Calculated properties

compound & symmetry & method & remark & result \\
\hline
CoNi$_{2}$Cu & P4/mmm & PBEsol & - & calculated band gap 0.0 eV \\
TiNi$_{4}$Ga & Cmmm & r2SCAN+SOC & - & volume 12 Å³ per atom \\
Rb2NaZrOF5 & I4mm & optPBE-vdW & doubtful & electron effective mass 6.82 electron masses \\
D019 WIr3 & P63/mmc & PBEsol & - & density of states within about 0.2 eV of the Fermi level 0.519 states/eV per atom \\